Simulation summary

Experiment gives LiOH (tetragonal, P4/nmm) a formation enthalpy of -487.2 kJ/mol (298 K). When LiOH (P1) is calculated with r2SCAN, the ΔH$_f$ is -1.61 eV/atom.
We ran an optimally tuned hybrid (PBE-based) on perovskite TiCaO$_3$ (Pnma) and found that its excess of the minimum direct energy gap over E$_g$ as predicted by the optimally tuned hybrid is 0.00 eV, its tuned fraction of short-range exact exchange is 23.3 % and its quadratic spread of the Wannier function used to tune the functional is 1.14 Å².
We ran PBE on Y3Mg3MnGe2 (P-62m) and found that its atomic volume is 22.2 Å³/atom.
We ran r2SCAN on Be$_3$Na$_3$SiAs$_2$ (P-6m2) and found that its atomic volume is 19.0 Å³/atom.
When KCoMn2O6 (Cm) is calculated with r2SCAN+U (remark: the magnetic order is undecided), the magnetic moment is 0.60 μB/atom.
We ran r2SCAN on monoclinic double perovskite NbScSr$_2$O$_6$ and found that its atomic volume is 13.1 Å³/atom.
When Cu2MgO4 (C2/m) is calculated with r2SCAN+rVV10, the D$_{calc}$ is 5.13 g/cm³, the E$_{hull}$ (compound itself excluded from the hull) is 60 meV/atom and the energy of cohesion is 4.35 eV/atom.
When Lu3Ni2B2C3 (I4/mmm) is calculated with r2SCAN, the ΔH$_f$ is -0.57 eV/atom.
When TiAl$_2$MgO$_6$ (R3) is calculated with a fit to the RPA's screening (on r2SCAN's bands), the range-separation parameter μ is 1.47 Å⁻¹.
We ran r2SCAN+U+rVV10 on Fe$_2$TlOCl$_5$ (P4/mbm) and found that its magnetic moment is 0.00 μB/atom.
When Sc$_2$PaCe$_3$ (I4$_1$/amd) is calculated with r2SCAN, the atomic volume is 26.0 Å³/atom.
We ran HSE06 on IrSeBr (C2/m) and found that its calculated minimum direct band gap is 1.80 eV.
We ran r2SCAN+rVV10 on ZrCuCsTe$_3$ (Cmcm) and found that its magnetic moment is 0.00 μB/atom.
When Ta$_2$CaO$_5$Cl$_2$ (I4/mmm) is calculated with HSE06, the calculated minimum direct band gap is 3.81 eV.
We ran r2SCAN+rVV10 on NdSn2Sb2 (Fmmm) (remark: 4f moments left out) and found that its magnetic moment is 0.00 μB/atom.
When Ni$_3$SrO$_6$ (C2/m) is calculated with r2SCAN+U, the calculated minimum direct band gap is 1.02 eV.